[r2SCAN+D4] Ba3Li2ZnCd3Ga6 [C2] (remark: doubtful: it includes the strain energy of another functional's geometry): energy of mixing from BaZnCdGa2 and BaLiCdGa2 in the Imm2 structure = 0.020 meV/atom